First-principles data

r²SCAN+rVV10 predicts that PtScZn (Pnma, no. 62) has a net magnetic moment μ of 0.0 Bohr magnetons per atom. r²SCAN+rVV10 gives GeSnTe₂ (P2₁/m, no. 11) a net magnetic moment μ of 0.0 Bohr magnetons per atom. r2SCAN meta-GGA gives Li3Ca4IrN4 (Pmmm) a net magnetic moment μ of 0.0 Bohr magnetons per atom. r2SCAN meta-GGA gives Li₂TbTl (Fm3̄m, no. 225) (remark: 4f moments left out) a net magnetic moment μ of 0.0 Bohr magnetons per atom. GGA-PBEsol predicts that CsHBr2 (P4/mmm) has a net magnetic moment μ of 0.0 Bohr magnetons per atom. r2SCAN meta-GGA predicts that CaCoY₂ (R3m, no. 160) has a net magnetic moment μ of 0.0 Bohr magnetons per atom. r2SCAN meta-GGA predicts that Li₂NiSi (F4̄3m, no. 216) has a net magnetic moment μ of 0.0 Bohr magnetons per atom. rev-vdW-DF2 predicts that epsilon-H₂Hf (I4/mmm, no. 139) has a net magnetic moment μ of 0.0 Bohr magnetons per atom. GGA-PBEsol predicts that F₁₈La₅Lu (P1, no. 1) has a net magnetic moment μ of 0.0 Bohr magnetons per atom. r2SCAN meta-GGA gives Ga₅GeMoRe (Cmmm, no. 65) a net magnetic moment μ of 0.0 Bohr magnetons per atom. r2SCAN meta-GGA predicts that WRh3 (P63/mmc) has a net magnetic moment μ of 0.0 Bohr magnetons per atom. r²SCAN+rVV10 predicts that Na3POS3 (Cmc21) has a net magnetic moment μ of 0.0 Bohr magnetons per atom. r2SCAN meta-GGA gives Br₂O₅Th₃ (C2/m, no. 12) a net magnetic moment μ of 0.0 Bohr magnetons per atom. HSE06 hybrid DFT predicts that BeCN₂ (I4̄m2, no. 119) has a net magnetic moment μ of 0.0 Bohr magnetons per atom. r2SCAN meta-GGA predicts that Ba2TiGe2O8 (P4bm) has a net magnetic moment μ of 0.0 Bohr magnetons per atom. r2SCAN meta-GGA gives B₂NaO₆P (P4₃, no. 78) a net magnetic moment μ of 0.0 Bohr magnetons per atom. r²SCAN+rVV10 predicts that BBr₂Zr₂ (R3̄m, no. 166) has a net magnetic moment μ of 0.0 Bohr magnetons per atom. r²SCAN+rVV10 predicts that Tl2ZrCl6 (P21/c) has a net magnetic moment μ of 0.0 Bohr magnetons per atom. GGA-PBEsol gives LiO₃Sc₂ (P3̄m1, no. 164) a net magnetic moment μ of 0.0 Bohr magnetons per atom. r²SCAN+rVV10 predicts that Ca2H3 (P-3m1) has a net magnetic moment μ of 0.1 Bohr magnetons per atom. r2SCAN meta-GGA predicts that KLaP₄Ru₄ (P4/mmm, no. 123) has a net magnetic moment μ of 0.0 Bohr magnetons per atom. r2SCAN meta-GGA predicts that Be₂MgP₂ (P3̄m1, no. 164) has a net magnetic moment μ of 0.0 Bohr magnetons per atom. r2SCAN meta-GGA predicts that Lu3Ni2Ge3 (Cmcm) has a net magnetic moment μ of 0.0 Bohr magnetons per atom. r²SCAN+rVV10 gives PdPt₂S₆ (R3̄m, no. 166) a net magnetic moment μ of 0.0 Bohr magnetons per atom. r²SCAN+rVV10 gives BaLi₂Mg₂Si₂ (R3̄m, no. 166) a net magnetic moment μ of 0.0 Bohr magnetons per atom. r2SCAN meta-GGA predicts that FO₆P₂Sc (I4̄2d, no. 122) has a net magnetic moment μ of 0.0 Bohr magnetons per atom. r2SCAN meta-GGA gives In₂Nb₄O₁₁ (R3̄c, no. 167) a net magnetic moment μ of 0.0 Bohr magnetons per atom. r2SCAN meta-GGA gives AlIr₂Mg (Pmma, no. 51) a net magnetic moment μ of 0.0 Bohr magnetons per atom. r²SCAN+rVV10 gives La2Cu2I (P63/mmc) a net magnetic moment μ of 0.0 Bohr magnetons per atom. r2SCAN meta-GGA predicts that B₃HgLiO₆ (P2₁/c, no. 14) has a net magnetic moment μ of 0.0 Bohr magnetons per atom. r2SCAN meta-GGA predicts that AsLu₄Nb₃O₁₆ (C2, no. 5) has a net magnetic moment μ of 0.0 Bohr magnetons per atom. r2SCAN meta-GGA gives RuCuBe2 (Fm-3m) a net magnetic moment μ of 0.0 Bohr magnetons per atom.